DFT results

transition-state theory on r2SCAN+rVV10 gives tricarbonyl(trimethylenemethane)ruthenium adsorbed on a full inhibitor layer of 2,2,6,6-tetramethyl-3,5-heptanedione (enol) (bound by Hthd + NH2* → C11H19O2* + NH3; 1.7 per nm²), less one molecule per cell, on amorphous Si₃N₄ with 4.3×10¹⁴ cm⁻² NH₂ and 4.3×10¹⁴ cm⁻² NH (1.16 nm² supercell, gas pressure 10 Pa) (remark: not checked against measurements; one patch of a glass that a learned potential made; the reference layer relaxed to a lower form; the slab has a lower form; with estimated vibrations) a log10(equilibrium coverage) of the molecularly adsorbed species at 250 °C, as a fraction of sites and with reactions neglected of -7.1.
r2SCAN+rVV10 gives a loss peak (mostly the O-H stretch of hydrogen-bonded OH bonded to Si; the lower in wavenumber of 2 such) in the infrared difference spectrum (after less before, reacting groups only, field normal to the surface, 20 cm-1 line width) of the step Hf-O-H* + ZrCl4 → Hf-O-ZrCl3* + HCl (earlier: HfCl4 binds at O-H and loses Cl as HCl, then H2O replaces the grafted group's Cl with OH, releasing HCl (three times)) on α-cristobalite SiO₂(101) surface with 4.9 single silanol groups per nm² (cell covering 1.6 square nanometres) (remark: such values missed their lab check in r2SCAN+rVV10; the product may have lower forms) a harmonic frequency of 3331 1/cm.
rev-vdW-DF2 gives HCO* dissociation to CH* + O* on the CoAl(110) surface exposing both Al and Co (remark: this method missed its lab check) an Ea from the adsorbed reactant of 0.47 eV.
HSE06 (relaxed in HSE06) gives fluorine substituting for oxygen in amorphous indium gallium oxide with In:Ga = 2:1 (O site whose first shell was In at 2.12, 2.15, 2.24 and 2.26 Å, electron chemical potential at the CBM, atomic chemical potentials set by ½F₂ and ½O₂) (remark: a learned potential made the glass; not checked against measurements; one site in one model) a defect formation energy, q = +1 of -1.05 eV and a defect formation energy, q = -1 of 0.98 eV.